WC gives Pt3Ir (Pm-3m, No. 221) an average DOS within approximately ±0.4 eV of the Fermi level of 1.428 states/eV per atom.
LAK gives Pt3Ta5 (Cmmm, No. 65) an average DOS within approximately ±0.4 eV of the Fermi level of 0.664 states/eV per atom.
PBEsol predicts that In2ZnZr3 (P4/mmm, No. 123) has an average DOS within approximately ±0.4 eV of the Fermi level of 0.773 states/eV per atom.
BLYP gives bcc W an average DOS within approximately ±0.4 eV of the Fermi level of 0.496 states/eV per atom.
r2SCAN predicts that a boron-for-carbon substitution (B(C)) in AlMo2C (R3m, No. 160) (dopant: B, 14.3%) has an average DOS within approximately ±0.4 eV of the Fermi level of 0.528 states/eV per atom.
r2SCAN predicts that a chromium-for-silicon substitution (Cr(Si)) (9-fold site) in Nb5Si3 (Fmmm, No. 69) (substituted fraction x = 1/12) has an average DOS within approximately ±0.4 eV of the Fermi level of 0.463 states/eV per atom.
r2SCAN predicts that TiTaW2Co12 (Amm2) has an average DOS within approximately ±0.4 eV of the Fermi level of 0.769 states/eV per atom.
PBEsol predicts that a neutral interstitial carbon atom (C(i)) in Ga3PdSc4 (Pmm2, No. 25) (32 atoms/cell) has an average DOS within approximately ±0.4 eV of the Fermi level of 0.710 states/eV per atom.
OFR2 gives neutral antisite scandium on the palladium sublattice (Sc(Pd)) (12-fold site) in Pd5ScS (P4/mmm, No. 123) (28 atoms/cell) an average DOS within approximately ±0.4 eV of the Fermi level of 0.458 states/eV per atom.
r2SCAN predicts that PtSbSe (P3m1, No. 156) has an average DOS within approximately ±0.4 eV of the Fermi level of 0.414 states/eV per atom.
r²SCAN+SOC gives a neutral zinc vacancy (V(Zn)) (site 1 of 3) in Zn6Ag6Sr (C2/m, No. 12) (26 atoms/cell) an average DOS within approximately ±0.4 eV of the Fermi level of 0.327 states/eV per atom.
r2SCAN predicts that Ge substituting for Si (site 1 of 2) in Nb2IrPdSi2 (Pmc21) (1 in 8) has an average DOS within approximately ±0.4 eV of the Fermi level of 0.471 states/eV per atom.
HSE12 predicts that a gold-for-iridium substitution (Au(Ir)) in ZnIrMg (Imma, No. 74) (dopant: Au, 12.5%) has an average DOS within approximately ±0.4 eV of the Fermi level of 0.289 states/eV per atom.
r2SCAN gives Ni10Pd4CoFe (C2/m, No. 12) an average DOS within approximately ±0.4 eV of the Fermi level of 0.980 states/eV per atom, a spin polarisation in the vicinity of the Fermi level of -66.64 %, a max. atomic spin moment m_s of 3.118 Bohr magnetons and a CoPd2Ni5–FePd2Ni5 mixing energy (Immm endmembers as reference) of -3.968 meV/atom.
MGGAC predicts that a neutral copper vacancy (V(Cu)) in CuNiScMg (F-43m, No. 216) (32 atoms/cell) has an average DOS within approximately ±0.4 eV of the Fermi level of 0.644 states/eV per atom.
r2SCAN predicts that an antimony-for-tin substitution (Sb(Sn)) in Sn3Ni10 (P63/m, No. 176) (substituted fraction x = 1/6) has an average DOS within approximately ±0.4 eV of the Fermi level of 1.089 states/eV per atom.
r2SCAN gives a selenium-for-tellurium substitution (Se(Te)) (site 2 of 2) in La4GeTe3 (Cmmm, No. 65) (substituted fraction x = 1/12) an average DOS within approximately ±0.4 eV of the Fermi level of 0.447 states/eV per atom.
r2SCAN gives a neutral zinc interstitial (Zn(i)) in Zn7NiY2 (P-4m2, No. 115) (30 atoms/cell) an average DOS within approximately ±0.4 eV of the Fermi level of 0.509 states/eV per atom.
r2SCAN gives Cr substituting for V in A15 V3Si (Pm-3n) (4.17% Cr) (remark: doubtful: the cells may differ in a second way, such as a distortion that only some of them made, so their differences needn't come from the stated change) an average DOS within approximately ±0.4 eV of the Fermi level of 1.139 states/eV per atom.
PBEsol predicts that a zirconium-for-scandium substitution (Zr(Sc)) (12-fold site) in AuPd2Sc5 (I4/mcm, No. 140) (substituted fraction x = 1/20) has an average DOS within approximately ±0.4 eV of the Fermi level of 1.160 states/eV per atom.
HSE06 predicts that a neutral niobium vacancy (V(Nb)) (10-fold site) in a sheet of Nb3Se2 (45 atoms/cell) has an average DOS within approximately ±0.4 eV of the Fermi level of 0.319 states/eV per atom.
r²SCAN+SOC predicts that a copper-for-zinc substitution (Cu(Zn)) in Zn2AgMg5 (Fmmm, No. 69) (substituted fraction x = 1/8) has an average DOS within approximately ±0.4 eV of the Fermi level of 0.293 states/eV per atom.
r2SCAN gives Cu2RhTi2Al (I4/mmm) an average DOS within approximately ±0.4 eV of the Fermi level of 0.786 states/eV per atom.
PBEsol gives LaMgSi2 (I41/amd, No. 141) an average DOS within approximately ±0.4 eV of the Fermi level of 0.278 states/eV per atom.
r2SCAN gives CuAgBiO4 (P-1) an average DOS within approximately ±0.4 eV of the Fermi level of 0.254 states/eV per atom, a spin polarisation in the vicinity of the Fermi level of 33.62 % and a max. atomic spin moment m_s of 0.540 Bohr magnetons.
r2SCAN gives a carbon-for-boron substitution (C(B)) in hP16-WB3 (substituted fraction x = 1/36) an average DOS within approximately ±0.4 eV of the Fermi level of 0.116 states/eV per atom.
MS-PBEl gives Se substituting for Br in HfTiBr6 (P-31m) (16.7% Se) an average DOS within approximately ±0.4 eV of the Fermi level of 0.068 states/eV per atom, a spin polarisation in the vicinity of the Fermi level of 30.08 %, a total spin magnetic moment of the cell of 1 Bohr magnetons and a max. atomic spin moment m_s of 0.777 Bohr magnetons.
r²SCAN+D3(BJ)-ATM predicts that V5Ti (C2/m, No. 12) has an average DOS within approximately ±0.4 eV of the Fermi level of 1.570 states/eV per atom.
WC predicts that Cu substituting for Au (next to 6 Al) in Sr2Au5Al5 (Pmmm) (1 in 10) has an average DOS within approximately ±0.4 eV of the Fermi level of 0.373 states/eV per atom.
TASK predicts that neutral antisite palladium on the zirconium sublattice (Pd(Zr)) (5-fold site) in Pd4Zr2HfAs4 (P1, No. 1) (33 atoms/cell) has an average DOS within approximately ±0.4 eV of the Fermi level of 0.312 states/eV per atom.
r2SCAN gives Pd3IrGe2Si2 (Pm, No. 6) an average DOS within approximately ±0.4 eV of the Fermi level of 0.242 states/eV per atom.
r2SCAN gives a hafnium-for-niobium substitution (Hf(Nb)) in Fe9Nb2La (C2/m, No. 12) (substituted fraction x = 1/6) an average DOS within approximately ±0.4 eV of the Fermi level of 0.726 states/eV per atom, a spin polarisation in the vicinity of the Fermi level of -13.84 %, a total spin magnetic moment of the cell of 55.85 Bohr magnetons and a max. atomic spin moment m_s of 2.719 Bohr magnetons.